{"compound": "orthorhombic LaNi₈PrRu₂", "space_group": "C222", "system": "point defect Hᵢ", "method": "DFT-r2SCAN", "remark": "4f moments left out", "decrease in total magnetic moment on adding one H atom [μB]": 0.62}